Sr2ZnSn2 (space group C2/m) was studied in r2SCAN, where its optical absorption per unit volume of a small spherical particle in water between 400 and 700 nm equals 11 μm²/μm³ and its optical absorption per unit volume of a small spherical particle in water between 700 and 1350 nm equals 3.4 μm²/μm³. Rb2CrCl5·H2O (space group Pnma) was studied in HSE06, where its max. abs. magnetic moment per Cr atom (within atomic spheres) equals 2.55 μB. SmCo3Ga2 (space group P6/mmm) was studied in r2SCAN, where its Bader volume averaged over Sm sites equals 17.7 Å3, its Bader volume averaged over Co sites equals 14.1 Å3 and its Bader volume averaged over Ga sites equals 15.3 Å3. YAgGa (space group Imm2) was studied in r2SCAN, where its elastic constant C11 equals 164 GPa, its elastic constant C12 equals 41.2 GPa, its elastic constant C13 equals 63.9 GPa, its elastic constant C22 equals 136 GPa, its elastic constant C23 equals 47.5 GPa and its elastic constant C33 equals 154 GPa. Ta10Nb (space group C2/m) was studied in r2SCAN, where its elastic constant C11 equals 277 GPa, its elastic constant C12 equals 166 GPa, its elastic constant C13 equals 157 GPa, its elastic constant C22 equals 272 GPa, its elastic constant C23 equals 165 GPa and its elastic constant C33 equals 277 GPa. Within r2SCAN, Rb3Bi(PO4)2 (space group P-3m1) is found to have a zz component of the Bi electric-field-gradient tensor in its principal axis system of 12.3 ×10²¹ V/m², an asymmetry parameter of the electric field gradient at Bi of 0.00, an abs(CQ) for Bi of 126 MHz, a highest NQR transition frequency for Bi of 21.0 MHz, a zz component of the P electric-field-gradient tensor in its principal axis system of -2.88 ×10²¹ V/m² and an asymmetry parameter of the electric field gradient at P of 0.00. Within r2SCAN, Zr2Ag (space group P4/nmm) is found to have an average interband ε₂ between 800 and 2500 nm of 37. C11H11CdN3O8 (space group P-1) was studied in r²SCAN+rVV10, where its mean Bader charge on cadmium atoms equals 1.38 e, its mean Bader charge on carbon atoms equals 0.50 e, its mean Bader charge on oxygen atoms equals -1.06 e, its mean Bader charge on nitrogen atoms equals -0.76 e and its mean Bader charge on hydrogen atoms equals 0.35 e.